Simulation summary

Formula  Symmetry  Case  Method  Result
MgMnAu$_{2}$(110) slab  P4/mmm, tetragonal  4.5 Å thin film  BLYP  computed band gap 0.00 eV
TiPdNiAl  F-43m  (110) surface, 6.4 Å film  PBEsol  specific surface energy 1.78 J/m²
Ir3Si  I4/mcm  -  LDA  N(E) within ~0.4 eV of E$_{F}$ 0.610 states/eV per atom
HfCoSi  P4/nmm, tetragonal  -  LDA  N(E) within ~0.4 eV of E$_{F}$ 0.700 states/eV per atom
Pt$_{2}$Cu  I4/mmm, tetragonal  -  LDA+SOC  computed band gap 0.00 eV
Zn$_{4}$As$_{2}$Se  Cmcm, orthorhombic  point defect Bi$_{As}$ (6-fold site), on 1 of 8 sublattice sites  MACE-MPA-0 (machine-learned potential)  substitutional energy 0.83 eV
Na$_{2}$HgSe$_{2}$  I4/mmm, tetragonal  point defect Pb$_{Na}$, on 1 of 10 sublattice sites  r²SCAN  unit cell dimension a 4.255 angstrom; mean dopant-site bond length (CN = 5) 3.110 angstrom; volumetric strain based on volume per atom 0.757 %
In3Ga3N4As2  P3m1  -  LDA  N(E) within ~0.4 eV of E$_{F}$ 0.153 states/eV per atom